First-principles data

compound, symmetry, case, method, remark, result
PtNiGeSi, "P2₁/m, No. 11", on the lattice of PtPdGeSi, r2SCAN meta-GGA, -, N(E) within ~0.2 eV of EF 0.368 states/eV per atom
La₂PtO₄, "I4/mmm, No. 139", at 2 GPa, PBE+rVV10L, doubtful, N(E) within ~0.2 eV of EF 0.294 states/eV per atom
SnNiTe₂, "R3̄m, No. 166", -, vdW-DF, -, N(E) within ~0.2 eV of EF 0.821 states/eV per atom; mean Fermi velocity ⟨vF⟩ 5.751 10⁵ m/s
Ag₃CuPd₂Sn₂, "Amm2, No. 38", on the lattice of Ag3CuNi2Sn2, DFT (PBEsol), doubtful, N(E) within ~0.2 eV of EF 0.324 states/eV per atom
AlP (aluminum monophosphide), "P6̄m2, No. 187", -, DFT (PBEsol), -, N(E) within ~0.2 eV of EF 0.307 states/eV per atom; mean Fermi velocity ⟨vF⟩ 11.54 10⁵ m/s; ΔE relative to the WZ phase 403.0 meV per atom
Ge₂SiC, "Cm, No. 8", -, DFT (PBE), -, N(E) within ~0.2 eV of EF 0.190 states/eV per atom
AuSn₂Sb₂, "C222, No. 21", -, DFT-LDA, -, N(E) within ~0.2 eV of EF 0.472 states/eV per atom
CoPt₂NiSi₄, "Pm, No. 6", -2% biaxial strain in the (010) plane, r2SCAN meta-GGA, "doubtful: the average over energy may be far from the value at the Fermi level itself, and can even change the other way", N(E) within ~0.2 eV of EF 0.272 states/eV per atom
PdIr, "R3̄m, No. 166", +2.4% biaxial strain in the (0001) plane, revPBE, "doubtful: the average over energy may be far from the value at the Fermi level itself, and can even change the other way", N(E) within ~0.2 eV of EF 1.183 states/eV per atom
AlB2-type niobium diboride, -, -2.4% biaxial strain in the (0001) plane, optB88-vdW, -, N(E) within ~0.2 eV of EF 0.362 states/eV per atom; mean Fermi velocity ⟨vF⟩ 8.108 10⁵ m/s; strain energy 14.75 meV per atom; mean biaxial stress (tension positive) -10.09 GPa
BaSrNb₂O₆, "P4/mmm, No. 123", on the lattice of BaSrPb2O6, DFT (PBEsol), -, N(E) within ~0.2 eV of EF 0.298 states/eV per atom
AuCu3-type ScIn₃, "Pm3̄m, No. 221", -, r2SCAN meta-GGA, -, N(E) within ~0.2 eV of EF 0.484 states/eV per atom